The reaction [CH3O3S]* + HfCp(NMe2)3 → NMe2* + [CH3O3S]Hf(C5H5)(NMe2)2* (HfCp(NMe2)3 = (cyclopentadienyl)tris(dimethylamido)hafnium) at a full inhibitor layer of methanesulfonic acid (bound by MeSO3H → CH3SO3* + ½ H2; 6.1 per nm²), less one molecule per cell, on bare W(110) (1.48 nm² cell) was studied in optB88-vdW//r2SCAN+rVV10 (remark: not checked against measurements; a lower path may exist; from a constrained structure, not a true saddle), where its apparent activation energy relative to the separated reactants equals 4.85 eV and its activation barrier from the adsorbed state equals 5.89 eV.

K2Au3 (space group Immm, No. 71) (r2SCAN-optimized geometry with lattice parameters a < b < c) was studied in r2SCAN + spin-orbit coupling, where its (ρ₀λ)_a, constant mean free path equals 22.1 ×10⁻¹⁶ Ω m², its ρλ along the b axis at constant λ equals 20.8 ×10⁻¹⁶ Ω m², its (ρ₀λ)_c, constant mean free path equals 64.6 ×10⁻¹⁶ Ω m² and its ρλ product (constant mean free path, from the direction-averaged conductivity) equals 27.6 ×10⁻¹⁶ Ω m².

Within DFT (r2SCAN), As on Si's site in alpha-quartz SiO2 (space group P3221) (net spin 0 μB at charge +1 and 1 μB at charge 0) (remark: one charge is never the lowest (negative U); other motions may carry the capture; such barriers missed their lab check, and real ones can be far lower) is found to have a Marcus electron-capture barrier, q = +1 of 0.05 eV.

Within DFT (r2SCAN), a substitutional tin impurity at the silicon site (SnSi) in sinoite (disilicon dinitride oxide) is found to have a Bader charge on Sn for defect charge state q = 0 of 2.31 e and a Bader charge on Sn for defect charge state q = -2 of 1.42 e.

Ca-Si codoped zincblende AlN with 8.33% and 8.33% of the cations replaced, respectively (zero stress, one Al40Ca4Si4N48 special quasirandom structure (SQS)) was studied in r2SCAN+rVV10, where its volume per cation site equals 21.53 Å3.

A Si atom (in C8H11O2Si; bonded to 2 O and C, and to Si of the surface) of the adsorbed product of the step Si-H* + SiPh(OMe)3 → Si-SiPh(OMe)2* + MeOH on H-covered Si(100)-p(2×1) with all dimers doubly occupied (one H per dimer Si) (coverage = 0.85/nm2) was studied in PBEsol ΔSCF on r2SCAN+rVV10 geometries (remark: not checked against measurements; the product may have lower forms), where its core-level Si 2p3/2 binding-energy shift (relative to Si bonded to 3 O and C in gaseous SiPh(OMe)3) equals -1.52 eV.

Within transition-state theory on optB88-vdW//r2SCAN+rVV10, the reaction O-H* + hexyne → O-(hexyne·H)* (hexyne = 3-hexyne) on Cu2O(100) with bridging OH at an areal density of 5.6/nm², standing in for copper's native oxide (1.43 nm² periodic slab, gas held at 10 Pa) (remark: r2SCAN+rVV10 missed its lab check on sticking probabilities; a lower path may exist) is found to have an activation energy of the reaction from the adsorbed state, from the local Arrhenius slope at 250 °C of 1.36 eV, a log10 of the forward rate constant from the adsorbed state (s⁻¹) at 250 °C of -1.8, a log10 of the reverse rate constant in s⁻¹ at 250 °C of -5.5 and a log10 γ (γ = reaction probability per collision) at 250 °C of -11.8.

Within rev-vdW-DF2, atomic fluorine adsorbed as a layer on Hf/N-terminated HfN(100) (simulation cell of 1.03 nm² in the surface plane) (remark: not checked against measurements; the surface itself rearranges; the program warned about an electronic state) is found to have an adlayer formation energy per adsorbate at 13.6/nm², with gas-phase F2 as the reference state of -4.56 eV and an adlayer formation energy per adsorbate at 15.6/nm², with gas-phase F2 as the reference state of -4.46 eV.